Simulation summary

* Ti₆RhNi [No. 200]: LDA calculated band-gap energy 0.0 eV
* YScV₂O₈ [No. 82], +1.5% biaxial strain in the (001) plane, other dimensions held: DD-r²SCANH calculated band-gap energy 4.6 eV
* NaAgZnSnS4 [I-4]: PBEsol calculated band-gap energy 0.8 eV
* TiMo₃S₂Se₆ [No. 156], -1.5% biaxial strain in the (0001) plane: r²SCAN+D3(BJ) calculated band-gap energy 0.0 eV